DFT results

We ran PBEsol on Ni_Al at the (112)[1-10] symmetric tilt grain boundary in θ-CuAl2 (one solute atom per 0.83 nm²) (remark: not checked against measurements) and found that its segregation energy from a substitutional site in bulk CuAl2 (negative if bound) (most stable site) is -1.00 eV.